Calculated properties

4H-SiC, C-Ga pair (C_i–Ga_Si), 4H polytype, charge 0, spin 1/2, on the quasi-cubic site of Si, about Cs symmetry; r²SCAN on HSE06 geometries; net spin on all the C atoms: 0.77 electrons; net spin on all the Ga atoms: 0.00 electrons; net spin on all the Si atoms: 0.23 electrons